First-principles data

SrCaAuBi (space group F-43m)
functional: LDA
bulk modulus B: 49 GPa

SrCa2S3 (space group No. 164)
functional: GAM
ΔEf: -1.82 eV/atom

NaCdPTe4 (space group I-4)
functional: r2SCAN
ΔEf: -0.29 eV/atom

LiAlSe2O8 (space group No. 12)
functional: r2SCAN
calculated lowest direct bandgap: 4.012 eV

SnGeSi2O8 (space group No. 10)
functional: LDA
hole eff. mass (directional harmonic avg.): 1.303 m₀

Al4P3As (space group No. 115), -1% biaxial strain in the (001) plane
functional: r2SCAN
E(ε) − E(0): 1.822 meV per atom
mean in-plane stress σ∥ (positive = tensile): -1.394 GPa

SrMgRh2Ge2 (space group No. 164)
functional: r2SCAN
mass density: 6.587 g/cm^3
mean nearest-neighbor separation: 2.645 Å
unit-cell parameter a: 4.292 Å
c lattice constant: 7.316 Å
average Sr-site bond length (14 nearest neighbors): 3.493 Å

RbNa2P (space group No. 166)
functional: PBEsol
remark: without LO-TO splitting
ω_max(Γ): 219 1/cm

LuWO4 (space group No. 13), at 15 GPa
functional: PBEsol
V/N: 10.8 A^3/atom

Li3MgLa2Pd4 (space group No. 21)
functional: r2SCAN
ΔEf: -0.60 eV/atom

AlInSe2 (space group No. 8)
functional: r2SCAN
V/N: 23.3 A^3/atom

ScZnAlO4 (space group No. 160), +2.4% uniaxial strain along [0001], other dimensions held
functional: r2SCAN
E(ε) − E(0): 5.728 meV per atom
applied uniaxial stress (σ > 0 for tension): 7.277 GPa

Gd2BiO2 (space group I4/mmm), +1% uniaxial strain along [001]
functional: HSE12
lowest zone-centre optic mode frequency (negative when imaginary): 53.24 1/cm

CaRuO4 (space group No. 88), -0.5% biaxial strain in the (001) plane
functional: MACE-MPA-0 (machine-learned potential)
E(ε) − E(0): 0.258 meV per atom
mean in-plane stress σ∥ (positive = tensile): -0.614 GPa

HfZrTiMnAl3 (space group No. 156)
functional: HSE06
remark: doubtful
magnetic moment: 0.32 Bohr magnetons per atom

Li3CeBi2 (space group No. 164), +0.75% biaxial strain in the (10-10) plane
functional: HSE06
calculated band gap Eg: 0.30 eV